Calculated properties

Q: What does HSE give for SrPbCu₂Sb₂ (P3̄m1, no. 164)?
A: The formation energy is -0.42 eV/atom.

Task: estimate the r²SCAN result for CsAgTe (P6̄m2, no. 187).
Answer: formation energy -0.79 eV/atom

Q: What does MS2 give for Mo₂Ru (I4/mmm, no. 139) (remark: doubtful: it includes the strain energy of another functional's geometry)?
A: The formation energy is 0.22 eV/atom.

Q: What does r2SCAN+D3(BJ) give for CdHg₂TeSSe (P2₁, no. 4)?
A: The formation energy is -0.37 eV/atom.

Task: estimate the DFT-LDA result for Zr₈Pd (I4/mmm, no. 139) (remark: doubtful: it includes the strain energy of another functional's geometry).
Answer: formation energy -0.09 eV/atom

Q: What does GGA-PBEsol give for Al₃P₂As (P3m1, no. 156)?
A: The formation energy is -0.52 eV/atom.

Q: What does GGA-PBEsol give for MgZrIrAl (F4̄3m, no. 216)?
A: The formation energy is -0.64 eV/atom.

Task: estimate the r2SCAN-L result for Hf₅Ni₃ (P4/mmm, no. 123).
Answer: formation energy -0.32 eV/atom